| Compound | Symmetry | System | Method | Remark | Axial ⁹¹Zr hyperfine coupling b (A∥ = a + 2b) [MHz] |
|---|---|---|---|---|---|
| monoclinic ZrO2 | P21/c | Ga on Zr's site next to Sc on Zr's site, charge -1, spin 1/2, about C1 symmetry, nucleus: Zr with 7 O at 2.05 to 2.28 Å, 2.28 Å from the atom with the most spin | PBEsol on HSE06 geometries | this charge is never the stable one; the isotropic part lacks core polarization | 0.44 |